Simulation summary

Task: estimate the DFT-r2SCAN result for a tetragonal ZnPt₂Co(111) slab (P4/mmm) (remark: on (111), next to Co and Pt).
Answer: barrier to splitting adsorbed O2 in r2SCAN 0.15 eV